With r2SCAN meta-GGA, we obtain for monoclinic lanthanum scandium borate (#15) (at a temperature of 300 K) a phononic part of the thermal conductivity for heat flow along the crystallographic a axis of 3.0 W/m-K, a lattice thermal conductivity along the b axis of 3.6 W/m-K and a κL along c of 2.4 W/m-K. In experiments on it, the thermal conductivity is 3.2 W/(m K) (monoclinic, single crystal, 300 K, undoped).
With r²SCAN+rVV10, we obtain for Y2SnSe4 (C2/m) (remark: without LO-TO splitting) a highest phonon wavenumber at q = 0 (without LO–TO splitting) of 210 cm⁻¹.
With HSE06 hybrid DFT, we obtain for O 1s in LaY3O6 (#206) a binding energy EB (E_VBM = 0) of 526.02 eV.
Calculations on V9S8 (#1) (at a temperature of 300 K) with r2SCAN meta-GGA yield a third-order anharmonic force in classically sampled thermal configurations as a percent of the harmonic force of 17, a percentage of the inverse lifetime of heat-carrying phonons due to four-phonon collisions of 2 and a percentage of κ_lat carried by phonon coherences of 2.
With r²SCAN+U, we obtain for FeSc2VO6 (#1) a phonon cutoff frequency of 742 cm⁻¹, a maximum ωLO(Γ) of 742 cm⁻¹, a phonon band centre of 363 cm⁻¹, a Debye temp. (from avg. phonon frequency) of 696 K, a max. phononic bandgap width of 0 cm⁻¹ and a zero-point vibrational energy (ZPVE) of 67.4 meV per atom.
With r²SCAN and r²SCAN+rVV10, we obtain for KF·2H2O (#26) a highest longitudinal-optic (LO) polar mode frequency of 3601 cm⁻¹.
With HSE06 hybrid DFT, we obtain for Sn 3d5/2 in CaSn2O3 (#62) a binding energy EB (E_VBM = 0) of 482.36 eV.
Calculations on UH8C14O6 (#12) with r²SCAN+rVV10 (remark: has imaginary modes; without LO-TO splitting) yield a highest phonon wavenumber at q = 0 (without LO–TO splitting) of 3216 cm⁻¹.
Calculations on LiGeTaO5 (#15) with r2SCAN meta-GGA (remark: has imaginary modes; without LO-TO splitting) yield a highest phonon wavenumber at q = 0 (without LO–TO splitting) of 966 cm⁻¹.
Calculations on BaCuF5 (#71) (at a temperature of 300 K) with r2SCAN meta-GGA yield a phononic part of the thermal conductivity for heat flow along the crystallographic a axis of 1.2 W/m-K, a lattice thermal conductivity along the b axis of 1.8 W/m-K and a κL along c of 0.89 W/m-K.
With r2SCAN meta-GGA, we obtain for RhSi3P2 (#1) (remark: signs depend on the cell's orientation) a piezoelectric charge coefficient d11 of -0.4 pC/N, a piezoelectric charge coefficient d12 of -0.1 pC/N, a piezoelectric charge coefficient d13 of 0.1 pC/N, a piezoelectric charge coefficient d14 of 0.1 pC/N, a piezoelectric charge coefficient d15 of -0.2 pC/N and a piezoelectric charge coefficient d16 of -0.3 pC/N.
With HSE06 with spin–orbit coupling, we obtain for free holes in C9H7NaO7 (#2) a thermoelectric power (TEP) at 300 K with doping of 1e+18 per cubic centimetre of 654 μV/K, a thermoelectric power (TEP) at 300 K with doping of 1e+19 per cubic centimetre of 455 μV/K, a thermoelectric power (TEP) at 300 K with doping of 1e+20 per cubic centimetre of 257 μV/K and a thermoelectric power (TEP) at 300 K with doping of 1e+21 per cubic centimetre of 66 μV/K.
With HSE06 hybrid DFT, we obtain for free holes in La5B4N9 (#57) a thermoelectric power (TEP) at 900 K with doping of 1e+18 per cubic centimetre of 708 μV/K, a thermoelectric power (TEP) at 900 K with doping of 1e+19 per cubic centimetre of 509 μV/K, a thermoelectric power (TEP) at 900 K with doping of 1e+20 per cubic centimetre of 311 μV/K and a thermoelectric power (TEP) at 900 K with doping of 1e+21 per cubic centimetre of 115 μV/K.
Calculations on SmMgIn (#189) with r2SCAN meta-GGA yield an average on-site force constant of Sm of 78 N/m, an average on-site force constant of Mg of 62 N/m and an average on-site force constant of In of 86 N/m.
Calculations on Sr7H12Cl2 (#174) with r2SCAN meta-GGA yield an εs of 9.1.
With r2SCAN meta-GGA, we obtain for AgPdInF6 (#102) (remark: has imaginary modes) a softest phonon mode frequency (negative if unstable) of -23 cm⁻¹ and a phonon cutoff frequency of 511 cm⁻¹.